First-principles data

| crystal | space group | functional | elastic shear modulus [GPa] | modulus of elasticity in tension [GPa] |
|---|---|---|---|---|
| BaMg3TiN4 | Cm | r²SCAN | 70 | 174 |
| TmNi3RuB4 | Pmn2_1 | GGA-PBE | 88 | 232 |
| YIrGa | P-62m | r²SCAN | 40 | 108 |
| skutterudite LaFe4As12 | - | r²SCAN | 99 | 235 |